Computed values

MoNi5Cu2 (I4/mmm, No. 139) by r2SCAN => formation energy from the elements 0.01 eV atom⁻¹